First-principles data

| Crystal | Space group | System | Method | Result |
|---|---|---|---|---|
| Cu4Y | Fmmm, orthorhombic | - | DFT-HSE06 | density of states within about 0.4 eV of the Fermi level 0.371 states/eV per atom |
| CoMo4Ta5 | - | film, in (110) orientation,, t ≈ 9 Å, outermost Co atoms replaced with Pt | BEEF-vdW | density of states within about 0.2 eV of the Fermi level 0.744 states/eV per atom |